First-principles data

Formula & Space group & Case & Theory & Remark & Result \\
\hline
Zn2CdIn3P3Se3 & Cm & - & DFT-HSE06 & - & hole mass (harmonic mean over directions) 0.231 m_e; energy of mixing from CdInPSe and ZnInPSe in the R3m structure -1.712 meV/atom \\
Cs$_{3}$KTe$_{2}$Cl$_{8}$I$_{4}$ & P$\bar{4}$m2, tetragonal & - & DFT-PBEsol & - & hole mass (harmonic mean over directions) 1.350 m_e; highest zone-centre vibration of the computed cell 264.6 cm⁻¹; median energy of the optical transitions 4.541 eV \\
ZnMoO4 & C2/c & - & r2SCAN+rVV10 & - & hole mass (harmonic mean over directions) 1.432 m_e \\
Sr3Nb2O8 & R-3m & - & DFT-PBEsol & - & hole mass (harmonic mean over directions) 2.161 m_e; median energy of the optical transitions 8.184 eV \\
In8AlGaP6Sb4 & C2 & - & r2SCAN+rVV10 & - & hole mass (harmonic mean over directions) 0.092 m_e \\
GaAlAsSb & Pmc2$_{1}$, orthorhombic & - & DFT-r2SCAN & - & hole mass (harmonic mean over directions) 0.169 m_e \\
Ba$_{2}$Mg$_{4}$SbAsBi$_{2}$ & Cm, monoclinic & - & GAM & doubtful: the gap is so narrow that the bands may be inverted & hole mass (harmonic mean over directions) 0.107 m_e \\
K$_{4}$H$_{4}$SeS$_{3}$ & P1, triclinic & - & DFT-PBEsol & doubtful & hole mass (harmonic mean over directions) 3.763 m_e \\
Rb2AgRhCl6 & Fm-3m & - & DFT-r2SCAN & - & hole mass (harmonic mean over directions) 2.686 m_e \\
Sn$_{2}$SiGeS$_{4}$Se$_{4}$ & P1, triclinic & - & rev-vdW-DF2 & doubtful: the gap is so narrow that the bands may be inverted & hole mass (harmonic mean over directions) 0.558 m_e \\
Rb$_{4}$BeP$_{2}$ & R$\bar{3}$m, rhombohedral & - & DFT-PBEsol & - & hole mass (harmonic mean over directions) 1.695 m_e; shear modulus (Hill average) 7.82 GPa; Young's modulus (Hill average) 20.33 GPa; elastic constant C11 29.76 GPa; elastic constant C12 11.74 GPa \\
KLiZnTe$_{2}$ & C2/m, monoclinic & - & TASK & - & hole mass (harmonic mean over directions) 0.569 m_e \\
Rb$_{3}$NbS$_{2}$Te$_{2}$ & Fmm2, orthorhombic & - & DFT-PBEsol & doubtful & hole mass (harmonic mean over directions) 0.949 m_e \\
ScAsO3 & R3m & - & DFT (LDA) & - & hole mass (harmonic mean over directions) 1.711 m_e; shear modulus (Hill average) 33.80 GPa; Young's modulus (Hill average) 91.11 GPa; elastic constant C11 196.0 GPa; elastic constant C12 115.9 GPa; elastic constant C13 62.07 GPa \\
Mg$_{6}$SSe$_{5}$ & C2/m, monoclinic & - & SCAN & - & hole mass (harmonic mean over directions) 0.424 m_e \\
Ca$_{4}$ZnCdN$_{4}$ & Cmmm, orthorhombic & - & DFT-PBEsol & - & hole mass (harmonic mean over directions) 0.667 m_e; shear modulus (Hill average) 46.53 GPa; Young's modulus (Hill average) 118.0 GPa; highest zone-centre vibration of the computed cell 639.3 cm⁻¹; energy of mixing from Ca2ZnN2 and Ca2CdN2 in the I4/mmm structure 7.077 meV/atom; Poisson's ratio (Hill average) 0.269 \\
Mg6S5Se & C2/m & - & DFT-r2SCAN & - & hole mass (harmonic mean over directions) 0.511 m_e \\
Al$_{2}$Sn$_{4}$O$_{11}$ & P$\bar{1}$, triclinic & - & r2SCAN+D3(BJ) & doubtful & hole mass (harmonic mean over directions) 3.702 m_e \\
K$_{2}$CdSnS$_{4}$ & I$\bar{4}$, tetragonal & - & DFT (LDA) & - & hole mass (harmonic mean over directions) 0.812 m_e \\
CsRb4I5 & R-3m & - & DFT (LDA) & - & hole mass (harmonic mean over directions) 1.137 m_e \\
silicon monoselenide & Cmc2$_{1}$, orthorhombic & nanosheet, thickness of 3 layers & vdW-DF-cx & - & hole mass (harmonic mean over directions) 3.222 m_e \\
SbNO & Cc, monoclinic & - & vdW-DF2 & - & hole mass (harmonic mean over directions) 2.576 m_e \\
Ta$_{2}$NbVO$_{10}$ & Pm, monoclinic & - & DFT-PBEsol & - & hole mass (harmonic mean over directions) 1.232 m_e \\
ZrP$_{2}$O$_{6}$F$_{2}$ & P$\bar{3}$m1, trigonal & - & DFT-PBEsol & doubtful & hole mass (harmonic mean over directions) 2.203 m_e \\